Calculations on the (001) surface of tetragonal tungsten bronze Ba3Nb5O15 with r²SCAN yield a surface energy of 1.0 J m⁻². With r2SCAN+rVV10, we obtain for the (210) surface of A15 V3Ir a surface energy of 3.5 J m⁻². With r2SCAN+D4, we obtain for the (001) surface of V2O2(OH)3 (Cm) (remark: may be polar) a surface energy of 0.7 J m⁻². Calculations on the (021) surface of Ag8In7TcTe8Se8 (C2) with r²SCAN (remark: may be polar) yield a surface energy of 0.3 J m⁻². Calculations on the (331) surface of Mn2VGe (Fm-3m) with r²SCAN yield a surface energy of 1.6 J m⁻². With r²SCAN, we obtain for the (11-21) surface of Sr24Hf5SiO36 (P-3, no. 147) a surface energy of 1.0 J m⁻². Calculations on the (201) surface of intermetallic Er2Os (Pnma, no. 62) with r²SCAN yield a surface energy of 1.2 J m⁻². Calculations on the (21-31) surface of Mn10Pb3Sn3 (P-62m) with r²SCAN yield a surface energy of 0.6 J m⁻².